Simulation summary

We ran r²SCAN on GaAu2Pt4Ni26Ge30B [No. 6] and found that its crystal density is 9.28 g/cm3, its cohesive energy of the solid is 4.56 eV/atom and its DOS(E_F) is 0.275 per eV per atom.
When Tl2ZrO3 [Pnma] is calculated with the study of doping limits (r2SCAN, against HSE06's band edges), the p-type pinning energy relative to the VBM is 0.67 eV, the E_C − E_F at the n-type doping limit is 0.40 eV and the lesser of the p-type doping limit above E_V and the n-type doping limit below E_C is 0.40 eV.
We ran the study of doping limits (r2SCAN, against HSE06's band edges) on Ag3Zn8AuSc4O16 [P-3m1] and found that its p-type pinning energy relative to the VBM is -0.13 eV and its E_C − E_F at the n-type doping limit is 1.29 eV.
When W7Ta6NaSb2 [No. 123] is calculated with r²SCAN, the B_0 is 143 GPa.
When ZrAgRbSeS2 [No. 62] is calculated with a fit to the RPA's screening (on r2SCAN's bands), the inverse screening length μ is 1.23 Å⁻¹.
When the (100) surface of PaCsO3 [No. 221] is calculated with r2SCAN+rVV10 (remark: may be polar), the surface energy γ is 1.38 J m⁻².
When the (001) surface of Tl16ZnAu30NiAs4P28 [No. 6] (slab: large) is calculated with r²SCAN, the hydrogen adsorption energy calculated with the r²SCAN functional is -0.16 eV, the energy of adsorption of CO (r²SCAN meta-GGA) is -1.46 eV and the difference in adsorption energy (H minus CO) at the r2SCAN level is 1.30 eV.
We ran r²SCAN on HgNa2GeO4 [No. 7] and found that its magnetic moment is 0.00 Bohr magnetons per atom.